Simulation summary

Ga interstitial near the amorphous Al₂O₃/amorphous InGaZn₄O₇ interface, 0.2 Å into amorphous Al₂O₃ from interface 1, bonded to 4 O at charge +3 and to 3 O + 2 Zn at charge +1
functional: TASK
remark: one site in one model; includes a wider rearrangement of the stack; the defect moves or rebonds away from this site; not converged with the cell's size; its depth differs with its charge; the same calculation in HSE06 missed its lab check
(+3/+1) charge transition level above the a-InGaZn₄O₇ VBM: 1.95 eV

interstitial Ag near the interface of amorphous HfO2 on amorphous InGaZn4O7, 3.7 Å into the amorphous InGaZn4O7 from interface 2, bonded to 4 O at charge +5, bonded to 3 O + 3 Zn at charge +1
functional: HISS
remark: one site in one model; a metastable level in HSE06; includes a wider rearrangement of the stack; the defect moves or rebonds away from this site; its depth differs with its charge
(+4/+1) charge transition level above the a-InGaZn₄O₇ VBM: 1.39 eV